We ran PET-MAD, on structures that it relaxed and DFT didn't on a (001)-oriented Sr2Pt5Cu5 surface [#47] (remark: on (001), with the saddle 0.04 eV below the gas) and found that its activation energy for dissociative chemisorption of CO2(g) (ML potential energies and geometries) is 0.00 eV. When Rh2NbAl [#123] is calculated with r²SCAN, the cell volume per atom is 14.4 Å³ per atom. When Co2O(AsO4) [#141] is calculated with r²SCAN, the formation enthalpy is -1.24 eV per atom. We ran RPBE on a (101)-oriented Ti2Ge surface [#140] (remark: on (101), with the saddle 0.50 eV below the gas) and found that its dissociative adsorption barrier of gas-phase H2O (RPBE) is 0.00 eV. When In5SnSb3Te [#1] is calculated with HSE06+D3, the formation enthalpy is -0.12 eV per atom. We ran r²SCANh on Ca16Ge15SiN32 [#82] and found that its formation enthalpy is -0.84 eV per atom. When CsDy5S8 [C2/m] is calculated with HSE (remark: 4f levels left out), the calculated band gap is 2.99 eV. When a (001)-oriented Sr4Ca11CdO16 surface [#139] is calculated with r²SCAN, the specific surface energy is 0.67 J/m².